First-principles data

According to rVV10, a 2D form of TaMo4Se10 (No. 1) (1L nanosheet) has an energy of cleavage of 0.50 J/m².

According to r²SCAN+D3(BJ), a 2D form of Ta2AgF12 (No. 2) (1L nanosheet) has an energy of cleavage of 0.22 J/m².

According to rVV10, a 2D form of titanium trichloride (No. 15) (1L nanosheet) has an energy of cleavage of 0.28 J/m².

At the rVV10 level, a sheet of BiAs3S6 (P21/m) (1 layer) shows an energy of cleavage of 0.56 J/m².

According to PBEsol+D3(BJ), a 2D form of GaAl2Te3 (No. 12) (1L nanosheet) has an energy of cleavage of 0.49 J/m².

According to rVV10, a 2D form of zirconium trisulfide (No. 11) (layer count 2) has an energy of cleavage of 0.40 J/m².

According to r²SCAN+rVV10, a 2D form of PdSeICl (No. 2) (layer count 2) (remark: doubtful: the cells may differ in a second way, such as a distortion that only some of them made, so their differences needn't come from the stated change) has an energy of cleavage of 0.29 J/m².

At the r²SCAN+D3(BJ) level, a 2D form of Pd2S3 (No. 59) (layer count 2) shows an energy of cleavage of 0.32 J/m².

At the r²SCAN+D3(BJ) level, a 2D form of ZrSSe (No. 31) (layer count 2) shows an energy of cleavage of 0.34 J/m².

According to r²SCAN+D3(BJ), a 2D form of HfSTe (No. 10) (layer count 4) has an energy of cleavage of 0.36 J/m².

At the r²SCAN+D3(BJ) level, a 2D form of MgGa2Te4 (No. 166) (layer count 2) shows an energy of cleavage of 0.25 J/m².

At the r²SCAN+rVV10 level, a sheet of SbSe2 (P-3m1) (3 layers) shows an energy of cleavage of 0.33 J/m².

According to r²SCAN+rVV10, a 2D form of Hf2ZrSn2S10 (No. 8) (1L nanosheet) has an energy of cleavage of 0.27 J/m².

According to r²SCAN+rVV10, a 2D form of aluminum chloride (No. 148) (layer count 3) has an energy of cleavage of 0.21 J/m².

At the PET-MAD-S 1.6+D3(BJ) (machine-learned potential) level, a sheet of MgTe (R-3m) (2 layers) shows an energy of cleavage of 0.21 J/m².

According to r²SCAN+D3(BJ), a 2D form of BiSbTe3 (No. 31) (layer count 2) has an energy of cleavage of 0.39 J/m².

At the r²SCAN+D3(BJ)-ATM level, a 2D form of AlPSiS (No. 156) (1L nanosheet) shows an energy of cleavage of 0.23 J/m².

According to rVV10, a 2D form of ThOHCl (No. 166) (layer count 2) has an energy of cleavage of 0.29 J/m².

At the PET-OMat-S+D3(BJ) (machine-learned potential) level, a 2D form of In2Ga6Se7S (No. 8) (layer count 2) shows an energy of cleavage of 0.29 J/m².

At the r²SCAN+D3(BJ) level, a 2D form of TaPt2S2Se4 (No. 8) (layer count 2) shows an energy of cleavage of 0.49 J/m².

According to rVV10, a 2D form of ZrVTe4 (No. 10) (layer count 2) has an energy of cleavage of 0.50 J/m².

At the r²SCAN+D3(BJ) level, a sheet of Sb4S3Te3 (P2/m) (2 layers) shows an energy of cleavage of 0.31 J/m².

According to DFT-LDA, a 2D form of V2CdBr6 (No. 12) (layer count 2) (remark: not the ground state) has an energy of cleavage of 0.15 J/m².

According to rVV10, a sheet of ZrNb2Te6 (C2/m) (1 layer) has an energy of cleavage of 0.53 J/m².

At the r²SCAN+rVV10 level, a sheet of HfNb2Te6 (C2/m) (1 layer) shows an energy of cleavage of 0.26 J/m².

At the rVV10 level, a 2D form of FeRhSe2 (No. 115) (layer count 3) shows an energy of cleavage of 0.54 J/m².

At the r²SCAN+D3(BJ) level, a 2D form of strontium iodide (No. 166) (layer count 2) shows an energy of cleavage of 0.15 J/m².

According to rVV10, a 2D form of Ti2ZrMoTe8 (No. 10) (1L nanosheet) (remark: not the ground state) has an energy of cleavage of 0.47 J/m².

According to PET-MAD-S 1.6+D3(BJ) (machine-learned potential), a 2D form of arsenic triselenide (No. 164) (layer count 2) has an energy of cleavage of 0.36 J/m².

At the r²SCAN+rVV10 level, a 2D form of MnCr2O8 (No. 147) (1L nanosheet) shows an energy of cleavage of 0.30 J/m².

According to MACE-MPA-0+D3(BJ) (machine-learned potential), a 2D form of Li2PtBr6 (No. 162) (1L nanosheet) has an energy of cleavage of 0.17 J/m².

According to PET-OMAD-S+D3(BJ) (machine-learned potential), a 2D form of lutetium oxybromide (No. 166) (layer count 2) has an energy of cleavage of 0.42 J/m².